DFT results

The (11$\bar{2}$0) face of O$_6$Ta$_2$V [P$\bar{3}$1m, trigonal] (5.2 Å thick film) was studied in r2SCAN, where its work function equals 4.54 eV.
A (010) film of RuPdO4 (about 10 Å thick ({110} on the underlying tetragonal axes), with N for the outermost O) was studied in r2SCAN, where its work function equals 5.79 eV.
The (110) face of CoRh$_2$Se$_6$ [C2/m, monoclinic] (7.2 Å thick film) was studied in PBEsol, where its work function equals 5.24 eV.
The (001) face of LaRhSi [P2$_1$3, cubic] (12.7 Å thick film) was studied in HSE06, where its work function equals 3.20 eV.
The (11$\bar{2}$0) face of CoP$_2$W [P6$_3$/mmc, hexagonal] (4.9 Å thick film) was studied in N12, where its work function equals 4.54 eV.
Within HSE06, the (010) face of Ga$_5$InMg$_6$ [C2/m, monoclinic] (19.3 Å thick film) is found to have a work function of 3.81 eV.
Within r²SCAN+rVV10, a S-for-P substitution in a sheet of CrO$_5$P (substituted fraction x = 1/4) is found to have a work function of 5.96 eV.
Within r2SCAN, the (010) face of C$_3$MoTaTi [C2/m, monoclinic] (4.6 Å thick film) is found to have a work function of 3.96 eV.
The (11$\bar{2}$0) face of Co$_2$Ge$_2$NiPd [P3m1, trigonal] (6.0 Å thick film) was studied in EV93 (remark: doubtful), where its work function equals 4.14 eV.
Within HSEsol, the (100) face of CaNiO$_3$ [I4/mcm, tetragonal] (7.6 Å thick film) (remark: doubtful: this k-mesh is coarse for a metal) is found to have a work function of 6.05 eV.
The (010) face of MgNi$_2$Zr [Amm2, orthorhombic] (8.4 Å thick film) was studied in LDA, where its work function equals 3.99 eV.
The (100) face of B$_2$Ir [Pmmn, orthorhombic] (6.3 Å thick film) was studied in PBEsol, where its work function equals 5.17 eV.
Within vdW-DF-cx, the (0001) surface of Mn2Ga2Si [P-3m1] (10.0 Å film) is found to have a work function of 4.45 eV.
The (110) face of CoPdPt$_2$ [P4/mmm, tetragonal] (7.6 Å thick film) was studied in BEEF-vdW, where its work function equals 5.36 eV.
A (001)-cut slab of In$_2$ScZn (thickness ≈ 7 Å, indexed as {0001} in the underlying hexagonal cell, Hg substituted for the outermost In) was studied in WC, where its work function equals 3.97 eV.
The (010) surface of Co6Ga5Al [Cmmm] (12.0 Å film) was studied in PBEsol, where its work function equals 4.96 eV.
The (010) surface of Ca2C2At [C2/c] (8.5 Å film) was studied in r2SCAN, where its work function equals 2.24 eV.
The (110) surface of Ti5Mo [P-1] (10.5 Å film) was studied in HSE06, where its work function equals 3.91 eV.
Within r2SCAN, the (10$\bar{1}$0) face of Pt$_7$Rh$_2$ [P$\bar{3}$1m, trigonal] (16.5 Å thick film) is found to have a work function of 5.05 eV.
Within r²SCAN+SOC, the (100) face of Ba$_3$In$_2$Pd$_7$ [C2/m, monoclinic] (9.4 Å thick film) is found to have a work function of 3.22 eV.
A (110)-cut slab of MgPdRhSc (ca. 11 Å thick, outermost magnesium exchanged for silver) was studied in HISS, where its work function equals 3.99 eV.
The (100) face of Bi$_2$CuY [P4/nmm, tetragonal] (9.0 Å thick film) was studied in BLYP, where its work function equals 3.39 eV.
The (001) face of Pd$_2$Ta [I4/mmm, tetragonal] (8.4 Å thick film) was studied in optPBE-vdW, where its work function equals 5.21 eV.
The (110) face of CoCuTi$_2$ [Fm$\bar{3}$m, cubic] (6.3 Å thick film) was studied in vdW-DF3-opt2, where its work function equals 4.20 eV.